{"formula": "tetragonal SrScPd2Al(1 0 0) surface", "sg": "I-4m2", "case": "6.4 Å film", "xc": "vdW-DF", "remark": "doubtful: it includes the strain energy of another functional's geometry", "surface energy [J/m2]": 1.08}